Calculated properties

Al(CH3)3* + ScBr3* -> Al(CH3)3Br* + ScBr2* on Al/Sc-terminated Al3Sc (111) by harmonic transition-state theory on RPBE//rev-vdW-DF2 (remark: the saddle is only one stage's, and another may be higher; DFT didn't follow the whole path) → log10 of the forward rate constant in s⁻¹ at 200 °C, per site at unit coverages 4.3, log10 of the forward rate constant in s⁻¹ at 300 °C, per site at unit coverages 6.1, log10 of the forward rate constant in s⁻¹ at 400 °C, per site at unit coverages 7.3
gas-phase dissociative ionization e⁻ + ZnMe2(PMe3) → ZnMe2⁺ + PMe3 + 2 e⁻ by PBE0-D3(BJ)//ωB97X-D3(BJ) (remark: not checked against measurements) → thermochemical threshold E_th(0 K) 9.15 eV
amorphous SiO2 with 4.1 OH per nm², reaction Mo(CO)6 → Mo(CO)5* + CO at a full inhibitor layer of butylphosphonic acid (bound by BuPO3H2 + OH* → PC4H10O3* + H2O; 3.4 per nm²), less one molecule per cell,, 1.45 nm² cell by optB88-vdW//r2SCAN+rVV10 (remark: not checked against measurements; one patch of a glass that a learned potential made; the slab has a lower form) → reaction energy to the adsorbed products, relative to the separated reactants 0.59 eV, net reaction energy with reactants and products at infinite separation 0.80 eV
surface reaction NBN_ads → BN_ads + N_ads on single-crystal Mo(321) by harmonic transition-state theory on rev-vdW-DF2 (remark: this method missed its lab check on barriers) → log10(k_1/s⁻¹), forward step, T = 200 °C 3.3, log10(k_1/s⁻¹), forward step, T = 300 °C 4.9, log10(k_1/s⁻¹), forward step, T = 400 °C 6.1, log10 k_b (s⁻¹ per site, unit coverages) at 300 °C 3.6
the reaction Al(CH3CH(CH2)CH3)(acac)* → Al(CH3CH(CH2)CH3)* + acac* on Al-terminated θ-CuAl2(001), acac: acetylacetonate by harmonic transition-state theory on r2SCAN+rVV10//rev-vdW-DF2 (remark: the same calculation in rev-vdW-DF2 missed its lab check on barriers; DFT didn't follow the whole path) → log10(k_1/s⁻¹), forward step, T = 200 °C 3.1, log10(k_1/s⁻¹), forward step, T = 300 °C 4.9, log10(k_1/s⁻¹), forward step, T = 400 °C 6.1
L11 PtCu (space group R-3m, no. 166) by DFT (PBEsol) (remark: not checked against measurements) → ballistic-limit conductance per cross-sectional area, current crossing the (0001) plane 0.527 ×10¹⁵ S/m², ballistic-limit conductance per cross-sectional area, current crossing the (10-10) plane 1.01 ×10¹⁵ S/m², ballistic-limit conductance per cross-sectional area, current crossing the (11-20) plane 1.04 ×10¹⁵ S/m², ballistic-limit conductance per cross-sectional area, current crossing the (10-11) plane 1.01 ×10¹⁵ S/m², ballistic conductance per area, mean over all planes 0.918 ×10¹⁵ S/m²
an isolated pair of neutral Co and Hf atoms, lowest electronic state found, classical scattering by the repulsive part of the potential, by centre-of-mass energy by scalar-relativistic ωB97M-V (remark: not checked against measurements) → momentum transfer cross-section σ_mt at a collision energy of 100 eV 3.84 Å², momentum transfer cross-section σ_mt at a collision energy of 300 eV 2.56 Å², momentum transfer cross-section σ_mt at a collision energy of 1000 eV 1.52 Å², momentum transfer cross-section σ_mt at a collision energy of 3000 eV 0.852 Å²
magnesium oxide (space group Fm-3m, no. 225), O PKA, PKA bonded to 6 Mg, 184-atom supercell, T = 0 K, recoil about 3° off [100] and 3° from the direction to a bonded neighbor, impact parameter 0.1 Å with the Mg atom 2.1 Å ahead by r2SCAN molecular dynamics → max. PKA displacement (E_PKA = 11.9 eV) 0.87 Å, max. PKA displacement (E_PKA = 20.6 eV) 1.00 Å, max. PKA displacement (E_PKA = 29.7 eV) 1.10 Å, max. PKA displacement (E_PKA = 42.8 eV) 1.20 Å, max. PKA displacement (E_PKA = 61.6 eV) 1.31 Å, max. PKA displacement (E_PKA = 74 eV) 1.37 Å